Computed values

Calculations on tetragonal SrCu<sub>2</sub>O<sub>2</sub> [I4<sub>1</sub>/amd] with r²SCAN+rVV10 yield an average volume per atom of 14.3 A^3/atom.

Calculations on tetragonal Co<sub>6</sub>Pd<sub>2</sub>C [P4/mmm] with r²SCAN yield an average volume per atom of 11.8 A^3/atom.

Calculations on tetragonal SmCr<sub>2</sub>Si<sub>2</sub> [I4/mmm] with PBEsol yield an average volume per atom of 16.2 A^3/atom.

With r²SCANh, we obtain for CaOs2O6 [Pnma] an average volume per atom of 11.8 A^3/atom.